DFT results

1. EuMg2H6 [P4/mmm], neutral antisite Eu on the Mg sublattice, 36-atom simulation cell: PBEsol (remark: doubtful: the result may have an error that comes from the set-up or the analysis) mean outward displacement of first-shell atoms from the defect site 0.153 Å
2. Ba4Ca5Se3Te6 [C2]: r2SCAN average volume per atom 35 Å³ per atom
3. In2TeS4 [I4/m], neutral missing Te atom, 28-atom supercell, referenced to the pure elements: vdW-DF2 (remark: doubtful: it includes the strain energy of another functional's geometry) defect formation enthalpy ΔH_f 1.4 eV
4. Ba2Pt5Au5 [Pmmm], Cu incorporated on the Au sublattice (6-fold site), 1 out of 10: HSE06 DOS within ~0.4 eV of E_F 0.302 states/eV per atom